DFT-r2SCAN predicts that ZnPdF6 (R-3) (at 600 K) has a 3rd-order/2nd-order force ratio in percent for thermal displacements with classical statistics of 24, a percentage of the inverse lifetime of heat-carrying phonons due to four-phonon collisions of 17 and a wave-like tunneling share of κL in percent of 13. r2SCAN+rVV10 predicts that BaCa2Sb2 (P-3m1) (at 600 K) has a 3rd-order/2nd-order force ratio in percent for thermal displacements with classical statistics of 28, a percentage of the inverse lifetime of heat-carrying phonons due to four-phonon collisions of 16 and a wave-like tunneling share of κL in percent of 4. r2SCAN+rVV10 predicts that Bi2Se3 (P21/m) (at 300 K) has a 3rd-order/2nd-order force ratio in percent for thermal displacements with classical statistics of 20, a percentage of the inverse lifetime of heat-carrying phonons due to four-phonon collisions of 8 and a wave-like tunneling share of κL in percent of 13. r2SCAN+rVV10 predicts that magnesium telluride (Pmmn) (temp. 300 K) has a 3rd-order/2nd-order force ratio in percent for thermal displacements with classical statistics of 23, a percentage of the inverse lifetime of heat-carrying phonons due to four-phonon collisions of 24 and a wave-like tunneling share of κL in percent of 4. DFT-r2SCAN gives α-Ga2O3 (R-3c) (at 600 K) a 3rd-order/2nd-order force ratio in percent for thermal displacements with classical statistics of 18, a percentage of the inverse lifetime of heat-carrying phonons due to four-phonon collisions of 9 and a wave-like tunneling share of κL in percent of 11. DFT-r2SCAN gives RhMnTiSi (F-43m) (temp. 600 K) a 3rd-order/2nd-order force ratio in percent for thermal displacements with classical statistics of 14, a percentage of the inverse lifetime of heat-carrying phonons due to four-phonon collisions of 11 and a wave-like tunneling share of κL in percent of 1. r2SCAN+rVV10 gives GaAgGeSe4 (I-4) (temp. 300 K) a 3rd-order/2nd-order force ratio in percent for thermal displacements with classical statistics of 19, a percentage of the inverse lifetime of heat-carrying phonons due to four-phonon collisions of 16 and a wave-like tunneling share of κL in percent of 3. r2SCAN+U gives NiP2O7 (P21) (temp. 600 K) a 3rd-order/2nd-order force ratio in percent for thermal displacements with classical statistics of 19, a percentage of the inverse lifetime of heat-carrying phonons due to four-phonon collisions of 30 and a wave-like tunneling share of κL in percent of 27. DFT-r2SCAN predicts that Sr2TmRuO6 (P21/c) (at 600 K) has a 3rd-order/2nd-order force ratio in percent for thermal displacements with classical statistics of 21, a percentage of the inverse lifetime of heat-carrying phonons due to four-phonon collisions of 17 and a wave-like tunneling share of κL in percent of 29. DFT-r2SCAN gives FeSi2 (Cmce) (at 300 K) a 3rd-order/2nd-order force ratio in percent for thermal displacements with classical statistics of 12, a percentage of the inverse lifetime of heat-carrying phonons due to four-phonon collisions of 3 and a wave-like tunneling share of κL in percent of 3. r2SCAN+U gives Ta2Mn4O9 (P-3c1) (temp. 300 K) a 3rd-order/2nd-order force ratio in percent for thermal displacements with classical statistics of 17, a percentage of the inverse lifetime of heat-carrying phonons due to four-phonon collisions of 7 and a wave-like tunneling share of κL in percent of 13. DFT-r2SCAN gives aluminum nitride (R3m) (temp. 300 K) a 3rd-order/2nd-order force ratio in percent for thermal displacements with classical statistics of 12, a percentage of the inverse lifetime of heat-carrying phonons due to four-phonon collisions of 2 and a wave-like tunneling share of κL in percent of 0.00. r2SCAN+rVV10 predicts that gallium arsenide (P42/mnm) (temp. 300 K) has a 3rd-order/2nd-order force ratio in percent for thermal displacements with classical statistics of 18, a percentage of the inverse lifetime of heat-carrying phonons due to four-phonon collisions of 11 and a wave-like tunneling share of κL in percent of 0.00. DFT-r2SCAN gives ZnInAlS4 (I-4) (at 600 K) a 3rd-order/2nd-order force ratio in percent for thermal displacements with classical statistics of 26, a percentage of the inverse lifetime of heat-carrying phonons due to four-phonon collisions of 16 and a wave-like tunneling share of κL in percent of 3. r2SCAN+U gives MgVC2O6 (R-3) (temp. 300 K) a 3rd-order/2nd-order force ratio in percent for thermal displacements with classical statistics of 12, a percentage of the inverse lifetime of heat-carrying phonons due to four-phonon collisions of 9 and a wave-like tunneling share of κL in percent of 1. r2SCAN+U predicts that CrMnNaF6 (P321) (temp. 300 K) has a 3rd-order/2nd-order force ratio in percent for thermal displacements with classical statistics of 20, a percentage of the inverse lifetime of heat-carrying phonons due to four-phonon collisions of 10 and a wave-like tunneling share of κL in percent of 23.